DFT results

Task: estimate the PET-OMAD-S (machine-learned potential) result for the (0001) surface of ZrTi2Ni9 (R-3m) (18.7 Å film).
Answer: surface energy σ 2.35 J/m^2

Task: estimate the LDA result for the (110) surface of Zr2CrZn (P4/mmm) (11.5 Å film).
Answer: calculated band gap E_g 0.00 eV

Q: What does r²SCAN+D3(BJ) give for the point defect P(O) (site 2 of 3) in GeS2O8 (C2/m, #12) (site fraction 1/24)?
A: The c is 4.447 Å, the average distance from the dopant atom to the nearest neighboring atom is 1.961 Å and the relative change in volume per atom is 6.995 %.

Q: What does r²SCAN+rVV10 give for the point defect N(O) in Sc3PdO (Cmcm, #63) (site fraction 1/6)?
A: The N(E) within ~0.4 eV of E_F is 0.746 states/eV per atom.

Task: estimate the LDA result for BaCaCdPAs (Cmc2_1, #36).
Answer: calculated lowest direct band-gap energy E_dir 0.722 eV

Task: estimate the r²SCAN result for Mn substituting for Si in 1T-SiTe2 (P-3m1) (1 in 9).
Answer: electron spin polarization in an energy window around E_F 1.61 % and largest local spin magnetic moment μ_spin 3.402 Bohr magnetons

Q: What does GGA-PBEsol give for CoPt4 (I4/mmm, #139)?
A: The N(E) within ~0.4 eV of E_F is 1.272 states/eV per atom, the electron spin polarization in an energy window around E_F is -15.97 % and the largest local spin magnetic moment μ_spin is 1.964 Bohr magnetons.

Task: estimate the GGA-PBEsol result for the (11-20) surface of HgAlSCl (P3m1) (9.1 Å film).
Answer: CBM depth below vacuum 3.77 eV

Q: What does GGA-PBEsol give for the (10-11) surface of TaCo6Si6 (P6/mmm) (3.6 Å film)?
A: The N(E) within ~0.2 eV of E_F is 1.168 states/eV per atom.

Task: estimate the PET-OMAD-S (machine-learned potential) result for NbV4Ru (Amm2, #38).
Answer: bulk elastic modulus 193 GPa

Q: What does HSE give for Ti2Co (I4/mmm, #139)?
A: The N(E) within ~0.2 eV of E_F is 0.537 states/eV per atom, the electron spin polarization in an energy window around E_F is 5.34 % and the largest local spin magnetic moment μ_spin is 1.533 Bohr magnetons.

Q: What does SCAN+rVV10 give for MgTi2Pd4Zn (R-3m)?
A: The N(E) within ~0.4 eV of E_F is 0.728 states/eV per atom.